| Formula | Theory | log10(ρc [Ω·cm²]) |
|---|---|---|
| Sb for Si in plane 2 (site 4, with 3 Ti and 3 Si as neighbours) at a contact of amorphous Ti0.50Si0.50 on Si, sample 14 | a tunnelling model on r2SCAN (VASP, relaxed, cutoff ev: 420, force limit: 0.015, spin orbit: False) | -9.31 |
| Ga-doped Si₀.₅Ge₀.₅/a-Ti₀.₅₀(Si,Ge)0.50 junction (wide sample 6, dopant on Si site 3 in layer 3, 4 neighboring Si) | a tunnelling model on r2SCAN (our DFT code, unrelaxed) | -9.31 |